DFT results

K4TiCO6 (space group C2) by B3LYP => calculated min. direct gap 5.670 eV
TaVO5 (space group P2/m) by HSEsol => calculated min. direct gap 2.264 eV
GaAl3B2N6 (space group P3m1), at 4 GPa by HSE06@PBE => calculated min. direct gap 5.141 eV
rutile iron(II) fluoride, uniaxially strained by -0.5% along [001] by r2SCAN0 => calculated min. direct gap 4.871 eV, largest atomic spin magnetic moment 3.760 μ_B [lab value: unstrained FeF2 (P42/mnm): ordered moment 4 μB (for Fe, 23 K)]